DFT results

Within HSE06 ΔSCF on r²SCAN+rVV10 geometries, a Si atom (in C3H9Si; bonded to 3 C, and to N of the surface) of reacted SiMe4 (split into C3H9Si (on Al and N) and CH3 (on Al)) on bare AlN (10-10) substrate (adsorbate coverage of 1.08 per nm²) (remark: not checked against measurements; other products may be lower) is found to have a core-level Si 2p3/2 binding-energy shift (relative to Si bonded to 4 C in gaseous SiMe4) of 0.12 eV.

As on O's site in beta-Ga2O3 (space group C2/m) (on the O site with 3 Ga neighbours at a mean 1.91 Å, net spin 0 μB at charge +3 and 1 μB at charge +2, in a metastable form at charge +3) was studied in r²SCAN (remark: it has rearranged away from the named sites; one charge is never the lowest (negative U); this method missed its lab check), where its E(+3/+2) - E_VBM equals 1.55 eV and its E_CBM - E(+3/+2) equals 1.47 eV.

Within r²SCAN, oxygen trapped by the silicon vacancy in Ni2Si (space group Pnma) (1 Si and 4 Ni around the oxygen atom) is found to have a nearest O–Si separation of 1.70 Å, a nearest O–Ni separation of 1.96 Å, a distance from O to the nearest occupied ideal Si lattice site of 1.54 Å and a d(O–nearest vacant Si site) of 1.7 Å.

Within r²SCAN + SOC, Pd2Ta (space group Immm) (remark: not checked against measurements) is found to have a specific Sharvin conductance, (111) plane of 0.873 ×10¹⁵ S/m² and a mean ballistic G/A, averaged over all planes of 0.772 ×10¹⁵ S/m².

Within r²SCAN on r²SCAN+rVV10 geometries, a free-standing (100) film of 6 cation layers cut from brookite (Pbca) TiO2 (indexed on a 9.2 × 5.4 × 5.1 Å cell, with 1 H2O taken up on each face per 28 Å² cell) (remark: not checked against measurements; sensitive to the arrangement of H) is found to have an absolute electrostatic potential energy difference between the vacuum regions on either side of the slab of 0.00 eV.

the aqueous conversion of [TiO(C2H4NO2)(OH)3(H2O)]²⁻ (distorted octahedral, singlet, ligand bound by 1 amine N) to [TiO(C2H4NO2)(OH)3]²⁻ (octahedral, singlet, ligand bound by 1 amine N and 1 carboxyl O) (balanced by liquid water; ligand, in any protonation state: glycinate) was studied in LC-ωPBE-D3(BJ)/SMD//B3LYP-D4 with no outer waters (remark: not checked against measurements), where its standard ΔG at 25 °C equals -22.0 kJ/mol.

Within r²SCAN, an O atom (bonded to 1 In, 1 Ga and 1 Zn at 1.85 to 2.15 Å) in amorphous InGaZnO4 quenched at 270 K/ps (undefected host, quenched structure no. 5) (remark: such values missed their lab check; a learned potential made the glass) is found to have a NQCC C_Q for ¹⁷O of 4.50 MHz and an EFG asymmetry parameter η of 0.10.

The reaction Si-H* + InMe3 → Si-InMe2* + CH4 (ligand exchange on a hydrogen-ended surface) on Si(100) (2×1) surface with two H per dimer, one on each dimer atom (surface supercell of 1.18 nm²) was studied in RPBE//r²SCAN+rVV10 (remark: not checked against measurements), where its ΔE‡ (from the adsorbed state) equals 1.16 eV, its saddle-point energy relative to the separated reactants equals 1.43 eV, its reverse reaction barrier relative to the adsorbed product state equals 2.10 eV and its E_a,overall incl. desorption (largest energy increase from any state to a later one) equals 1.43 eV.